Computed values

According to r²SCAN, LaNi4Sn [Cmmm] has an interband ε2 (3 eV) of 9.2 and an interband ε2 (5 eV) of 6.5.

According to r²SCAN, TbNiGe2 [Cmcm] has an interband ε2 (0.5 eV) of 49, an interband ε2 (0.75 eV) of 32, an interband ε2 (1 eV) of 22, an interband ε2 (1.25 eV) of 21, an interband ε2 (1.5 eV) of 18 and an interband ε2 (2 eV) of 16.

According to r²SCAN, WMo2 [Cmcm] has an interband ε2 (3 eV) of 24 and an interband ε2 (5 eV) of 28.

At the r²SCAN level, YbCr2Al20 [Fd-3m] shows an interband ε2 (3 eV) of 22 and an interband ε2 (5 eV) of 6.3.